ZnSiN2 (R3m) by revPBE -> harmonic average of the effective mass of holes over crystal directions 0.485 mₑ